Simulation summary

Ba3SrSn2O6 (space group P-3m1), holes; r²SCAN+SOC; Seebeck coefficient at 300 K and a carrier concentration of 1e+18 cm⁻³: 496 μV K⁻¹; Seebeck coefficient at 300 K and a carrier concentration of 1e+19 cm⁻³: 301 μV K⁻¹; Seebeck coefficient at 300 K and a carrier concentration of 1e+20 cm⁻³: 130 μV K⁻¹; Seebeck coefficient at 300 K and a carrier concentration of 1e+21 cm⁻³: 41 μV K⁻¹
TiMo2Se4S2 (space group P3m1, No. 156), holes; r²SCAN+SOC (remark: The undoped crystal's own electrons and holes change the coefficient by 10 μV/K or more up to 10²⁰ per cm³ at 300 K, up to 10²⁰ at 600 K and up to 10²¹ at 900 K, and the second set's often at heavier doping and lower temperature too. Those values, of which some even have their sign reversed, hang on the overlap, and on giving electrons and holes the same relaxation time. r2SCAN can close a real gap. HSE06 gives these bands a gap of 0.05 eV); Seebeck coefficient at 300 K and a carrier concentration of 1e+18 cm⁻³: -39 μV K⁻¹; Seebeck coefficient at 300 K and a carrier concentration of 1e+19 cm⁻³: -38 μV K⁻¹; Seebeck coefficient at 300 K and a carrier concentration of 1e+20 cm⁻³: -25 μV K⁻¹; Seebeck coefficient at 300 K and a carrier concentration of 1e+21 cm⁻³: 52 μV K⁻¹
SrBiO3 (space group C2/m, No. 12), holes; r²SCAN+SOC (remark: The undoped crystal's own electrons and holes change the coefficient by 10 μV/K or more up to 10¹⁸ per cm³ at 600 K and up to 10¹⁹ at 900 K, and the second set's often at heavier doping and lower temperature too. Those values, of which some even have their sign reversed, hang on the gap, and on giving electrons and holes the same relaxation time. r2SCAN usually makes a gap too narrow. HSE06 gives these bands a gap of 0.97 eV); Seebeck coefficient at 300 K and a carrier concentration of 1e+18 cm⁻³: 630 μV K⁻¹; Seebeck coefficient at 300 K and a carrier concentration of 1e+19 cm⁻³: 433 μV K⁻¹; Seebeck coefficient at 300 K and a carrier concentration of 1e+20 cm⁻³: 240 μV K⁻¹; Seebeck coefficient at 300 K and a carrier concentration of 1e+21 cm⁻³: 67 μV K⁻¹
LiAlSiO4·H2O (space group Pna2_1, No. 33), holes; HSE06+SOC (remark: The holes are so heavy that they may hop rather than move in bands, which the calculation assumes); Seebeck coefficient at 300 K and a carrier concentration of 1e+18 cm⁻³: 761 μV K⁻¹; Seebeck coefficient at 300 K and a carrier concentration of 1e+19 cm⁻³: 563 μV K⁻¹; Seebeck coefficient at 300 K and a carrier concentration of 1e+20 cm⁻³: 365 μV K⁻¹; Seebeck coefficient at 300 K and a carrier concentration of 1e+21 cm⁻³: 169 μV K⁻¹